Calculated properties

Calculations on Hf substituting for Ta in TaMnRh6 (space group P4/mmm) (1 in 4) with GGA-PBEsol yield an electronic DOS in a window of about ±0.4 eV centered on the Fermi energy of 0.959 states/eV per atom, a spin polarisation near the Fermi level of 23.80 %, a M$_{tot}$ per cell of 10.64 Bohr magnetons and a maximum spin magnetic moment on a single atom of 3.138 Bohr magnetons. Calculations on a neutral lanthanum vacancy (8-fold site) in La$_2$Pt$_3$PdSn$_2$ (space group P3m1, trigonal) (32 atoms per supercell) with TASK yield an electronic DOS in a window of about ±0.4 eV centered on the Fermi energy of 0.466 states/eV per atom. Calculations on MnFe5PdNi3 (space group P4mm) with LDA (remark: doubtful) yield an electronic DOS in a window of about ±0.4 eV centered on the Fermi energy of 1.103 states/eV per atom, a spin polarisation near the Fermi level of -30.90 % and a maximum spin magnetic moment on a single atom of 2.646 Bohr magnetons. Calculations on substitutional mercury on the zinc site in Cu$_4$Zn$_4$Al (space group I4/mmm, tetragonal) (1 of 12 replaced) with GGA-PBEsol yield an electronic DOS in a window of about ±0.4 eV centered on the Fermi energy of 0.246 states/eV per atom. Calculations on substitutional aluminum on the cobalt site (site 6 of 6) in Co$_6$AgCu$_7$ (space group Amm2, orthorhombic) (doped with 16.7% aluminum) with GGA-PBEsol yield an electronic DOS in a window of about ±0.4 eV centered on the Fermi energy of 0.823 states/eV per atom, a spin polarisation near the Fermi level of -49.37 %, a M$_{tot}$ per cell of 6.669 Bohr magnetons and a maximum spin magnetic moment on a single atom of 1.552 Bohr magnetons. Calculations on substitutional phosphorus on the selenium site (4-fold site) in Bi$_5$Se$_8$ (space group F-43m, cubic) (doped with 12.5% phosphorus) with HSE (remark: doubtful: the average over energy may be far from the value at the Fermi level itself, and can even change the other way) yield an electronic DOS in a window of about ±0.4 eV centered on the Fermi energy of 0.250 states/eV per atom. Calculations on Al substituting for Cr in BaCrS3 (space group P63/mmc) (1 in 6) with GGA-PBEsol yield an electronic DOS in a window of about ±0.4 eV centered on the Fermi energy of 0.509 states/eV per atom, a spin polarisation near the Fermi level of 56.94 %, a M$_{tot}$ per cell of 7.079 Bohr magnetons and a maximum spin magnetic moment on a single atom of 1.712 Bohr magnetons. Calculations on MoCo$_3$Si$_4$ (space group R3, rhombohedral) with r²SCAN yield an electronic DOS in a window of about ±0.4 eV centered on the Fermi energy of 0.685 states/eV per atom. Calculations on Pt4SSe5Te2 (space group Pm) with r2SCAN+D3(BJ) (remark: doubtful) yield an electronic DOS in a window of about ±0.4 eV centered on the Fermi energy of 0.252 states/eV per atom. Calculations on Hg substituting for Zn in Ca3Ni2Zn2Sb4 (space group P-3m1) (1 in 6) with LDA yield an electronic DOS in a window of about ±0.4 eV centered on the Fermi energy of 0.553 states/eV per atom. With r²SCAN, we obtain for substitutional aluminum on the zinc site (next to 3 Au and 9 Zn) in AuZn$_5$ (space group P-62m, hexagonal) (doped with 3.33% aluminum) an electronic DOS in a window of about ±0.4 eV centered on the Fermi energy of 0.216 states/eV per atom. With r2SCAN-L, we obtain for Co$_3$Sn$_4$ (space group R-3m, rhombohedral) an electronic DOS in a window of about ±0.4 eV centered on the Fermi energy of 0.890 states/eV per atom. With TPSS, we obtain for HfCoSi (space group Pnma, orthorhombic) an electronic DOS in a window of about ±0.4 eV centered on the Fermi energy of 0.674 states/eV per atom. With r2SCAN-L, we obtain for a neutral interstitial hydrogen atom in HfRh$_6$Ge$_3$P (space group P-6m2, hexagonal) (33 atoms per supercell) an electronic DOS in a window of about ±0.4 eV centered on the Fermi energy of 0.457 states/eV per atom. Calculations on a neutral magnesium vacancy in Mg$_2$Sc$_3$Ni$_3$ (space group P6$_3$/mcm, hexagonal) (32 atoms per supercell) with HSEsol yield an electronic DOS in a window of about ±0.4 eV centered on the Fermi energy of 0.593 states/eV per atom. With HSE, we obtain for Co5B2Si (space group Fmmm) (remark: doubtful: the run may have ended in a false, metastable or unconverged electronic or spin state) an electronic DOS in a window of about ±0.4 eV centered on the Fermi energy of 0.188 states/eV per atom, a spin polarisation near the Fermi level of -4.51 % and a maximum spin magnetic moment on a single atom of 1.527 Bohr magnetons. Calculations on As substituting for Ge in TaNbGe (space group Pnma) (1 in 8) with HSE yield an electronic DOS in a window of about ±0.4 eV centered on the Fermi energy of 0.321 states/eV per atom. With r²SCAN, we obtain for substitutional cobalt on the nickel site in SrCuNiP$_2$ (space group I-4m2, tetragonal) (1 of 5 replaced) an electronic DOS in a window of about ±0.4 eV centered on the Fermi energy of 0.377 states/eV per atom. Calculations on PtCoO$_2$ (space group R-3m, rhombohedral) with BEEF-vdW yield an electronic DOS in a window of about ±0.4 eV centered on the Fermi energy of 0.263 states/eV per atom. Calculations on Ga substituting for V in 1T-VS2 (space group P-3m1) (1 in 9) with HSE06+D3(BJ) (remark: doubtful: the cell isn't fully relaxed) yield an electronic DOS in a window of about ±0.4 eV centered on the Fermi energy of 0.251 states/eV per atom, a spin polarisation near the Fermi level of 83.84 %, a M$_{tot}$ per cell of 7.012 Bohr magnetons and a maximum spin magnetic moment on a single atom of 1.379 Bohr magnetons. Calculations on substitutional zinc on the aluminum site (next to 4 Co and 4 Ni) in CoNi$_3$Al$_4$ (space group Pmmm, orthorhombic) (1 of 16 replaced) with GGA-PBEsol yield an electronic DOS in a window of about ±0.4 eV centered on the Fermi energy of 0.514 states/eV per atom. With HSE, we obtain for substitutional lithium on the zinc site in MgAgZn (space group P-6m2, hexagonal) (1 of 12 replaced) an electronic DOS in a window of about ±0.4 eV centered on the Fermi energy of 0.241 states/eV per atom. With HSEsol, we obtain for Y$_2$Pd$_6$PS$_7$ (space group R3, rhombohedral) (far configuration) an electronic DOS in a window of about ±0.4 eV centered on the Fermi energy of 0.209 states/eV per atom. Calculations on a neutral aluminum vacancy (site 1 of 2) in TaAl$_2$ (space group Pnma, orthorhombic) (24 atoms per supercell) with GGA-PBEsol yield an electronic DOS in a window of about ±0.4 eV centered on the Fermi energy of 0.380 states/eV per atom. Calculations on Sr$_2$PdAg$_3$Sb$_4$ (space group P-4m2, tetragonal) with N12 yield an electronic DOS in a window of about ±0.4 eV centered on the Fermi energy of 0.367 states/eV per atom. Calculations on Ba$_2$CaPd$_3$Bi$_4$ (space group P-4m2, tetragonal) with HISS yield an electronic DOS in a window of about ±0.4 eV centered on the Fermi energy of 0.396 states/eV per atom. Calculations on a neutral Co-on-Li antisite in LiCo2O4 (space group Fd-3m) (28-atom cell) with GGA-PBEsol yield an electronic DOS in a window of about ±0.4 eV centered on the Fermi energy of 0.751 states/eV per atom, a spin polarisation near the Fermi level of -43.01 %, a M$_{tot}$ per cell of 5.968 Bohr magnetons and a maximum spin magnetic moment on a single atom of 2.332 Bohr magnetons. Calculations on Ca$_{11}$LaAg$_8$Ga$_4$ (space group I4/mmm, tetragonal) with HSE yield an electronic DOS in a window of about ±0.4 eV centered on the Fermi energy of 0.544 states/eV per atom. Calculations on a neutral scandium vacancy in Sc$_3$Pt$_2$Sn$_3$ (space group P31m, trigonal) (24 atoms per supercell) with r2SCAN+SOC yield an electronic DOS in a window of about ±0.4 eV centered on the Fermi energy of 0.427 states/eV per atom. Calculations on substitutional sodium on the indium site (6-fold site) in In$_3$Se$_4$ (space group R-3m, rhombohedral) (1 of 12 replaced) with HSEsol yield an electronic DOS in a window of about ±0.4 eV centered on the Fermi energy of 0.089 states/eV per atom. With HSE, we obtain for Zr4GaC2 (space group Cmcm) an electronic DOS in a window of about ±0.4 eV centered on the Fermi energy of 0.377 states/eV per atom. With BEEF-vdW, we obtain for TiNb$_5$CoNi$_5$ (space group Imm2, orthorhombic) an electronic DOS in a window of about ±0.4 eV centered on the Fermi energy of 1.036 states/eV per atom.